* Nb4O5 (space group P42/nmc): DFT (r2SCAN) ρ_calc 7.02 g/cm^3, formation energy with respect to competing phases 14 meV/atom, cohesive energy 6.85 eV atom⁻¹
* BiHoS3 (space group Pnma): DFT (r2SCAN) ρ_calc 6.71 g/cm^3, formation energy with respect to competing phases 17 meV/atom
* Pt6ZrHf (space group P4/mmm): DFT (r2SCAN) ρ_calc 18.48 g/cm^3, formation energy with respect to competing phases 12 meV/atom, cohesive energy 6.89 eV atom⁻¹, electronic DOS g(EF) 0.06 per eV per atom
* corundum-type Nb2Mg4O9: r2SCAN+rVV10 ρ_calc 4.44 g/cm^3, formation energy with respect to competing phases -13 meV/atom, cohesive energy 6.14 eV atom⁻¹